Simulation summary

rev-vdW-DF2 predicts that adsorbed Al(CH₃)₂ on NiAl(110) (mixed Al/Ni termination, CH₂CHCH₂ precoverage 3.2 nm⁻²) (0.94 nm² surface supercell) has a shortest Al-Ni distance (adsorbate Al, surface Ni) of 2.44 Å, a nearest-neighbour distance from adsorbate Al to surface Al of 2.86 Å, a longest Al–C bond in the adsorbed species of 2.02 Å and a longest C–H bond in the adsorbed species of 1.11 Å.